Computed values

[r2SCAN] monoclinic HfO2 (P21/c), N on O's site next to Zr on Hf's site, charge -1, on the O site with 4 Hf at 2.14 to 2.25 Å, atom: Zr with 6 O at 2.06 to 2.28 Å and 1 N at 2.17 Å, part of the defect: net Bader charge on Zr in the ground state = 2.61 e
[r2SCAN on r2SCAN+rVV10 geometries] hydroxyl-covered monoclinic ZrO2(-111) with a bridging OH density of 4.5 × 10¹⁴ cm⁻², surface Zr atom (bonded to 6 O and H; 1.8 Å below the adsorbate-free surface's top heavy atom) beside intact adsorbed SiH2(NEt2)2, surface coverage 0.75 nm⁻² (remark: a bond of the surface opens): net Bader charge of the zirconium atom in the ground state = 2.60 e, Bader charge of Zr with the core hole (hole charge included) = 2.63 e
[r2SCAN] wurtzite aluminum nitride, (Zr(Al)–Be(Al)) defect complex, charge 0, atom: Zr with 5 N at 2.01 to 2.75 Å, part of the defect: net Bader charge on Zr in the ground state = 2.27 e